First-principles data

lanthanum indium oxide (P63/mmc), -1.2% equibiaxial strain in (0001)
functional: HSE06
remark: doubtful: the k-points may have missed a band edge, or a crossing of bands
calculated Eg: 3.75 eV

AsSeBr (P21/m)
functional: rVV10
mean atomic volume: 27.3 Å3/atom

Cu3Sc (I4/mmm)
functional: MACE-MPA-0 (machine-learned potential)
mean atomic volume: 14.3 Å3/atom

YPSe4 (P-1), at 1 GPa
functional: HSE06+D3
calculated smallest valence-to-conduction band gap at the same k-point: 2.110 eV

Nb2MnRu (Fm-3m)
functional: HSE12
remark: without LO-TO splitting
highest optical phonon frequency at Γ: 265 cm-1

Ga2Ir2Gd (I4/mmm), under uniaxial strain of -1% in the [001] direction
functional: HSE06
mean atomic volume: 17.9 Å3/atom

Mg5VO6 (C2/m)
functional: MACE-MPA-0 (machine-learned potential)
remark: without LO-TO splitting
highest optical phonon frequency at Γ: 494 cm-1

Sn2GeSi2 (R-3m), +1.6% equibiaxial strain in (0001)
functional: r2SCAN+SOC
mean atomic volume: 26.8 Å3/atom

Ca4NPTe (Cmcm)
functional: HSE06
calculated smallest valence-to-conduction band gap at the same k-point: 1.871 eV

SrCaCdAsSb (Cmc21), -1% uniaxial strain along [100]
functional: r2SCAN
mean atomic volume: 29.5 Å3/atom

PSeCl (P21/m)
functional: LDA
remark: without LO-TO splitting
highest optical phonon frequency at Γ: 392 cm-1

GaSiO3 (P-31m), strained +2.25% in shear between [0001] and [11-20]
functional: HSE06
calculated Eg: 5.43 eV